formula	symmetry	system	method	result
ordered BaZr₀.₅Ti₀.₅O₃	Pmm2	under 3 GPa pressure	PBE	longest distance from O to its first shell of neighbours 2.125 Å; change in volume -2.135 %
beta-TaNO	P21/c	+3% uniaxial strain along [100]	PBE	longest distance from O to its first shell of neighbours 2.147 Å; mean transverse strain -0.742 %
YNbO₄	P2/c	biaxially strained by -1.5% in the (010) plane	PBE	longest distance from O to its first shell of neighbours 1.972 Å; strain normal to the (010) plane 1.560 %
KScHf2O6	Amm2	at 15 GPa	r²SCAN	longest distance from O to its first shell of neighbours 2.196 Å; change in volume -7.969 %
SnWO₅	Pm	biaxially strained by -0.8% in the (001) plane	PBEsol	longest distance from O to its first shell of neighbours 2.171 Å; strain normal to the (001) plane 0.266 %
ordered Hf₀.₅Ti₀.₅WO₄	Pmmm	biaxially strained by -2.4% in the (010) plane	r²SCAN	longest distance from O to its first shell of neighbours 2.024 Å; strain normal to the (010) plane 1.026 %
alpha-NaVO₃	-	biaxially strained by +1% in the (100) plane	PBEsol	longest distance from O to its first shell of neighbours 1.804 Å; strain normal to the (100) plane -0.933 %
SiO₂	Fddd	uniaxially strained by +1.2% along [001]	PBEsol	longest distance from O to its first shell of neighbours 1.628 Å; mean transverse strain -0.483 %